Ti2RuFeO6 (R3) / AM05 / formation enthalpy: -2.1 eV/atom
SnGeSi2O8 (#47) / PET-MAD-S 1.6+D3(BJ) (machine-learned potential) / average volume per atom: 9 Å³ per atom